At the HSE06 hybrid DFT level, a neutral Sb_As center (site 5 of 6) in monoclinic Ga7As6Sb (Cm) (42-atom cell, chemical potentials of the pure elements) (remark: doubtful: it includes the strain energy of another functional's geometry) shows an E_form of 0.63 eV.
At the r2SCAN meta-GGA level, tetragonal ZnCaSr4 (P4/mmm) shows a lowest zone-center optical phonon frequency (negative if imaginary) of 36.81 cm^-1.
At the r2SCAN+rVV10 level, a neutral Al_Ir center in orthorhombic Al2CuIr (Cmme) (32-atom simulation cell) shows a DOS within ~0.4 eV of E_F of 0.226 states/eV per atom.
According to r2SCAN meta-GGA, a neutral V_N center (site 2 of 4) in orthorhombic In3Sc5N8 (Fmm2) (32-atom cell, chemical potentials of the pure elements) has an E_form of 3.45 eV.